Calculated properties

Task: estimate the PBEsol result for a slab cut parallel to the (001) plane of Al2AuZr (approximately 13 Å thick, indexed in the ordered unit cell, with Ga on the outermost Al sites).
Answer: density of states N(E) averaged over approximately EF ± 0.2 eV 0.640 states/eV per atom

Task: estimate the HSE06 result for the (10-11) surface of Li2CaAg2As2 (R-3m) (11.2 Å film).
Answer: calculated bandgap energy 0.7 eV

Q: What does PBEsol give for a (100)-oriented IrCs2ClBr5 surface (I4mm) (11.0-Å-thick slab)?
A: The surface formation energy is 0.1 J/m^2.

Task: estimate the EV93 result for AlInAg2Sc4 (R-3m).
Answer: calculated bandgap energy 0.0 eV